DFT results

[r²SCAN + spin-orbit coupling] cubic Ca2Sn [Fm-3m]: spin-splitting energy ΔE (VB) = 0.00 meV, spin-splitting coefficient α_VB = 0.00 eV Å, CB spin splitting = 0.00 meV, coefficient α of the linear-in-k spin splitting in the conduction band = 0.00 eV Å
[r²SCAN + spin-orbit coupling] C15H8Br2O3 [P-1, no. 2]: spin-splitting energy ΔE (VB) = 0.00 meV, spin-splitting coefficient α_VB = 0.00 eV Å, CB spin splitting = 0.00 meV, coefficient α of the linear-in-k spin splitting in the conduction band = 0.00 eV Å
[r²SCAN + spin-orbit coupling] C4H11BBrF4N [P2_1/m, no. 11]: spin-splitting energy ΔE (VB) = 0.00 meV, spin-splitting coefficient α_VB = 0.00 eV Å, CB spin splitting = 0.00 meV, coefficient α of the linear-in-k spin splitting in the conduction band = 0.00 eV Å
[r²SCAN + spin-orbit coupling] Rh3Ta2MgSb3 [Cc, no. 9]: spin-splitting energy ΔE (VB) = 43 meV, spin-splitting coefficient α_VB = 0.24 eV Å, CB spin splitting = 0.00 meV, coefficient α of the linear-in-k spin splitting in the conduction band = 0.13 eV Å
[r²SCAN + spin-orbit coupling] BiTlCs2O4 [I-4, no. 82]: spin-splitting energy ΔE (VB) = 6 meV, spin-splitting coefficient α_VB = 0.11 eV Å, CB spin splitting = 310 meV
[r²SCAN + spin-orbit coupling] Sr4CaH10 [R-3m]: spin-splitting energy ΔE (VB) = 0.00 meV, spin-splitting coefficient α_VB = 0.00 eV Å, CB spin splitting = 0.00 meV, coefficient α of the linear-in-k spin splitting in the conduction band = 0.00 eV Å
[r²SCAN + spin-orbit coupling] BeK2H4 [Pnma, no. 62]: spin-splitting energy ΔE (VB) = 0.00 meV, spin-splitting coefficient α_VB = 0.00 eV Å, CB spin splitting = 0.00 meV, coefficient α of the linear-in-k spin splitting in the conduction band = 0.00 eV Å
[r²SCAN + spin-orbit coupling] Ba2GeO4 [P21/c]: spin-splitting energy ΔE (VB) = 0.00 meV, spin-splitting coefficient α_VB = 0.00 eV Å, CB spin splitting = 0.00 meV, coefficient α of the linear-in-k spin splitting in the conduction band = 0.00 eV Å
[r²SCAN + spin-orbit coupling] barite (BaSO4): spin-splitting energy ΔE (VB) = 0.00 meV, spin-splitting coefficient α_VB = 0.00 eV Å, CB spin splitting = 0.00 meV, coefficient α of the linear-in-k spin splitting in the conduction band = 0.00 eV Å
[r²SCAN + spin-orbit coupling] TlSeO4 [R32, no. 155]: spin-splitting energy ΔE (VB) = 0.00 meV, CB spin splitting = 0.00 meV
[r²SCAN + spin-orbit coupling] CsPH2 [Imm2, no. 44]: spin-splitting energy ΔE (VB) = 0.00 meV, CB spin splitting = 0.00 meV
[r²SCAN + spin-orbit coupling] CuTi2P3O12 [R-3c, no. 167]: spin-splitting energy ΔE (VB) = 0.00 meV, spin-splitting coefficient α_VB = 0.00 eV Å, CB spin splitting = 0.00 meV, coefficient α of the linear-in-k spin splitting in the conduction band = 0.00 eV Å